First-principles data

compound; symmetry; theory; result
orthorhombic AlV₂O₄; Imma; HSE06; mean altermagnetic splitting in HSE06 0.047 eV
orthorhombic ZnGeO₂; Pca2₁; r²SCAN; "density 4.80 g/cm³; energy above competing phases 84 meV/atom; cohesive energy 4.21 eV/atom"